Calculated properties

TaMoZn4 in F-43m; DFT-PBEsol; wavenumber of the lowest-lying optical phonon at the Brillouin zone centre (negative if imaginary) 104.5 cm-1; λep 0.318; average distance an electron travels between collisions at 300 K 5.332 nm
As2Se3 in P-3m1; MACE-MPA-0+D3(BJ) (machine-learned potential); wavenumber of the lowest-lying optical phonon at the Brillouin zone centre (negative if imaginary) 70.53 cm-1
SrAg2SnGe in Imm2; DFT-PBEsol; wavenumber of the lowest-lying optical phonon at the Brillouin zone centre (negative if imaginary) 62.88 cm-1
MoWO5 in I4mm; DFT-PBEsol; wavenumber of the lowest-lying optical phonon at the Brillouin zone centre (negative if imaginary) 53.74 cm-1
BaHfV2O8 in P-3m1, (10-10) biaxial strain, ε = +1%; DFT-PBEsol; wavenumber of the lowest-lying optical phonon at the Brillouin zone centre (negative if imaginary) -27.63 cm-1; relative permittivity εr (electronic contribution, averaged over directions) 3.904; zero-frequency electronic refractive index (directional average) 1.976
Ta2P3 in P-6m2, lattice parameters set to Mo2P3 values; hybrid DFT (HSE06); wavenumber of the lowest-lying optical phonon at the Brillouin zone centre (negative if imaginary) 118.9 cm-1
Ca3ZnAl3Cd2 in P-62m; SevenNet-0 (machine-learned potential) (remark: doubtful: it relaxed to a cell whose proportions differ from the given one's by over 8%); wavenumber of the lowest-lying optical phonon at the Brillouin zone centre (negative if imaginary) 71.24 cm-1
ZrPd in P4/nmm, lattice parameters set to TaPd values; DFT (r2SCAN); wavenumber of the lowest-lying optical phonon at the Brillouin zone centre (negative if imaginary) 140.3 cm-1
Pt2Cl5F3 in Cm; hybrid DFT (HSE06); wavenumber of the lowest-lying optical phonon at the Brillouin zone centre (negative if imaginary) 66.40 cm-1
SrCuSb in P-6m2; MACE-MPA-0 (machine-learned potential); wavenumber of the lowest-lying optical phonon at the Brillouin zone centre (negative if imaginary) 83.72 cm-1
Rh2PtInB in P4/mmm; DFT-PBEsol; wavenumber of the lowest-lying optical phonon at the Brillouin zone centre (negative if imaginary) 86.14 cm-1
B2 CoFe in Pm-3m, +2.4% biaxial strain in the (110) plane, other dimensions held; DFT (r2SCAN); wavenumber of the lowest-lying optical phonon at the Brillouin zone centre (negative if imaginary) 248.8 cm-1
ordered In0.6Ga0.4Sb in R3m; PET-OMAD-S (machine-learned potential); wavenumber of the lowest-lying optical phonon at the Brillouin zone centre (negative if imaginary) 27.74 cm-1
TaTiMoRh in P4mm; hybrid DFT (HSE06); wavenumber of the lowest-lying optical phonon at the Brillouin zone centre (negative if imaginary) 91.76 cm-1
TlTeS in P1, +2.25% biaxial strain in the (001) plane, other dimensions held; DFT-PBEsol; wavenumber of the lowest-lying optical phonon at the Brillouin zone centre (negative if imaginary) 32.58 cm-1
Mg2SnO4 in Imma; hybrid DFT (HSE06); wavenumber of the lowest-lying optical phonon at the Brillouin zone centre (negative if imaginary) 115.1 cm-1
Pt2Fe7 in P-31m; DFT (r2SCAN) (remark: doubtful: the cells may be in different spin or electronic states, so their differences needn't come from the stated change); wavenumber of the lowest-lying optical phonon at the Brillouin zone centre (negative if imaginary) 88.17 cm-1
Nb4Ta3Mo2 in P-3m1, lattice parameters set to Nb4W3Mo2 values; DFT-PBEsol; wavenumber of the lowest-lying optical phonon at the Brillouin zone centre (negative if imaginary) 92.30 cm-1
InAlN2 in P3m1, -0.8% uniaxial strain along [1-100]; DFT-PBEsol; wavenumber of the lowest-lying optical phonon at the Brillouin zone centre (negative if imaginary) 140.7 cm-1; Tr(κL)/3 at 300 K 90.96 W/(m K); κ_lat ⊥ c at 300 K 99.91 W/(m K); lattice thermal conductivity parallel to c (300 K) 73.07 W/(m K); Tr(κL)/3 at 300 K with zero isotopic mass variance 91.92 W/(m K)
Sn3Si6C in Imm2; hybrid DFT (HSE06); wavenumber of the lowest-lying optical phonon at the Brillouin zone centre (negative if imaginary) 56.51 cm-1
Zn7S4Te3 in R3m; DFT-PBEsol; wavenumber of the lowest-lying optical phonon at the Brillouin zone centre (negative if imaginary) 26.88 cm-1; Tr(κL)/3 at 300 K 7.022 W/(m K); κ_lat ⊥ c at 300 K 7.795 W/(m K); lattice thermal conductivity parallel to c (300 K) 5.478 W/(m K); Tr(κL)/3 at 300 K with zero isotopic mass variance 7.229 W/(m K)
ScGe in Cmcm, +3% shear strain between [001] and [100]; DFT-PBEsol; wavenumber of the lowest-lying optical phonon at the Brillouin zone centre (negative if imaginary) 113.5 cm-1
Co3ZnAl2 in P4/mmm; hybrid DFT (HSE06); wavenumber of the lowest-lying optical phonon at the Brillouin zone centre (negative if imaginary) 162.9 cm-1
Li2TlI3 in P-4m2, P = 3 GPa; DFT (r2SCAN); wavenumber of the lowest-lying optical phonon at the Brillouin zone centre (negative if imaginary) 25.85 cm-1; relative permittivity εr (electronic contribution, averaged over directions) 4.335; zero-frequency electronic refractive index (directional average) 2.082; birefringence (ne − no) -0.080